PBEsol gives NaBaLaBr6 (P3, No. 143) (ε_biax = -0.5% in the (0001) plane) an energy relative to the unstrained cell of 0.195 meV/atom and a mean in-plane stress, positive in tension of -0.195 GPa.
r2SCAN-L gives Rb2InGaAs2O (Cm, No. 8) (under 1 GPa pressure) (remark: doubtful) a hole mass (harmonic mean over directions) of 0.416 m_e.
PET-OMat-S (machine-learned potential) predicts that Ti5V2 (R-3m, No. 166) has a bulk modulus of 110 GPa.
PBEsol predicts that TlSbF6 (R-3) has an electron effective mass of 0.98 m_e.
PBEsol gives Cd3SnPbSe5 (R3m) a formation energy of -0.48 eV/atom.
SevenNet-0 (machine-learned potential) gives Mg4Bi2O (I4/mmm, No. 139) a formation energy of -0.74 eV/atom.
SevenNet-0 (machine-learned potential) predicts that CaV3O8 (C2/m, No. 12) (remark: without LO-TO splitting) has a highest zone-center phonon of 904 cm-1.
MACE-MPA-0 (machine-learned potential) gives HfTaFe4 (P-3m1, No. 164) a shear modulus (Hill average) of 62.53 GPa, a Young's modulus (Hill average) of 167.1 GPa, an elastic constant C11 of 253.8 GPa, an elastic constant C12 of 123.8 GPa, an elastic constant C13 of 123.0 GPa and an elastic constant C33 of 286.3 GPa.